Sc5Sn3 (space group P63/mcm, #193), v_Sc^{0} (15-fold site), supercell size: 32 atoms, chemical potential limit: Sn-rich | r2SCAN | formation enthalpy: 1.7 eV
iron(III) oxide (space group R-3c, #167), (10-11) face, thickness t = 7.8 Å | rigid-ion Morse (force field) | surface energy: 4.2 J m⁻² [observed: Fe2O3 (haematite, R-3c): mean surface energy 1.357 J/m² (surface free energy in vacuo)]
BeHgZn2S4 (space group R3m, #160), (11-20) face, thickness t = 9.4 Å | r2SCAN | electron affinity (EA): 4.0 eV
Sc6SiSe5 (space group C2/m, #12), (0 1 0) face, thickness t = 11.5 Å | r2SCAN | ⟨dNN⟩: 2.631 Å | film thickness t from the outermost nuclear positions: 9.912 Å | minimum distance between any two atoms: 2.517 Å
Ga3Al2B3P8 (space group P222, #16) | HSE06 | theoretical maximum gap around the Fermi energy: 1.534 eV | theoretical energy of the lowest unoccupied state relative to the highest occupied state: 1.534 eV
Ag7Al (space group I4/mmm, #139), (1 0 0) face, thickness t = 4.0 Å | EAM (force field) | surface energy: 1.0 J m⁻²
InGa2AlP4 (space group P3m1, #156), v_Al^{0}, periodic cell with 32 atoms | r2SCAN (remark: doubtful: the moment doesn't fit the electron count, so bands are partly filled on this k-mesh) | net spin magnetisation per cell: 1.449 Bohr magnetons | largest local spin magnetic moment μ_spin: 0.289 Bohr magnetons
MgCrF6 (space group P312), (11-20) surface, 9.6 Å film | r2SCAN | largest local spin magnetic moment μ_spin: 1.875 Bohr magnetons